formula  symmetry  system  theory  remark  result
rock-salt ScN  -  Li substitutional on Sc, on 1 of 16 sublattice sites  PBEsol  -  DOS near E_F (about ±0.4 eV) 0.235 states/eV per atom
pyrochlore Y₂Mo₂O₇  -  -  PBEsol  -  DOS near E_F (about ±0.4 eV) 0.309 states/eV per atom; spin polarisation of the electronic states near the Fermi level 81.72 %; largest local spin magnetic moment μ_spin 1.246 Bohr magnetons
zirconium iron boride ZrFe₃B₂  P6/mmm, No. 191  N substitutional on B, on 1 of 12 sublattice sites  r2SCAN  -  DOS near E_F (about ±0.4 eV) 0.625 states/eV per atom; spin polarisation of the electronic states near the Fermi level -39.86 %; total magnetic moment per cell 18.58 Bohr magnetons; largest local spin magnetic moment μ_spin 1.382 Bohr magnetons
Ta-W-Mo compound TaW₈Mo₃  C2/m, No. 12  neutral Ta-on-Mo antisite defect (next to 2 Mo and 6 W), calculated in a cell of 36 atoms  PBEsol  -  DOS near E_F (about ±0.4 eV) 0.466 states/eV per atom
Pt-Ni-Ga compound PtNi₅Ga₂  I4/mmm, No. 139  -  PBEsol  -  DOS near E_F (about ±0.4 eV) 0.973 states/eV per atom; spin polarisation of the electronic states near the Fermi level -26.82 %; largest local spin magnetic moment μ_spin 0.336 Bohr magnetons
Mg-Zr-Cu compound Mg₃ZrCu₈  P3m1, No. 156  Zn substitutional on Cu (site 1 of 4), on 1 of 24 sublattice sites  r2SCAN+rVV10  -  DOS near E_F (about ±0.4 eV) 0.401 states/eV per atom
Mo₂V₂S₅Se₃  Pm, No. 6  Sb substitutional on vanadium (next to 1 S and 5 Se), on 1 of 4 sublattice sites  rVV10  -  DOS near E_F (about ±0.4 eV) 0.542 states/eV per atom; spin polarisation of the electronic states near the Fermi level 4.03 %; largest local spin magnetic moment μ_spin 0.496 Bohr magnetons
yttrium scandium gallium nitride YSc₂GaN  P4/mmm, No. 123  neutral Y-on-Sc antisite defect, calculated in a cell of 30 atoms  LDA  -  DOS near E_F (about ±0.4 eV) 0.445 states/eV per atom
Sr-Mg-In compound SrMg₂In₆  Immm, No. 71  neutral vacant In site (5-fold site), calculated in a cell of 36 atoms  LDA  doubtful: a label or description may not fit the structure that was computed  DOS near E_F (about ±0.4 eV) 0.402 states/eV per atom
Co-Pd-Ni compound Co₅Pd₂Ni  R3m, No. 160  -  LDA  -  DOS near E_F (about ±0.4 eV) 1.184 states/eV per atom; spin polarisation of the electronic states near the Fermi level -55.86 %; largest local spin magnetic moment μ_spin 1.697 Bohr magnetons
Ca-La-Pt compound CaLa₃Pt₂  Pmc2₁, No. 26  -  PBEsol  -  DOS near E_F (about ±0.4 eV) 0.972 states/eV per atom; Hill-averaged shear modulus G_H 16.23 GPa; VRH Young's modulus 44.30 GPa; Hill-averaged Poisson ratio 0.364; longitudinal sound velocity v_l (polycrystalline) 2.978 km/s; transverse elastic wave velocity in the polycrystal 1.376 km/s
scandium ruthenium silver carbide Sc₂RuAgC  P4/mmm, No. 123  N substitutional on C, on 1 of 6 sublattice sites  r2SCAN+rVV10  -  DOS near E_F (about ±0.4 eV) 0.466 states/eV per atom
ytterbium rhodium antimonide Yb₄Rh₇Sb₆  Im3̄m, No. 229  Au substitutional on Rh (6-fold site), on 1 of 14 sublattice sites  MS-B86bl  -  DOS near E_F (about ±0.4 eV) 0.373 states/eV per atom
hafnium tantalum vanadium germanide HfTaV₂Ge₂  P4mm, No. 99  neutral Hf-on-vanadium antisite defect, calculated in a cell of 24 atoms  PBEsol  -  DOS near E_F (about ±0.4 eV) 0.479 states/eV per atom
lanthanum cobalt telluride La₅Co₂Te  Fmmm, No. 69  I substitutional on Te, on 1 of 4 sublattice sites  r2SCAN  -  DOS near E_F (about ±0.4 eV) 0.966 states/eV per atom
Y-Nb-Ru compound Y₃NbRu₄  P4/mmm, No. 123  -  PBEsol  -  DOS near E_F (about ±0.4 eV) 0.562 states/eV per atom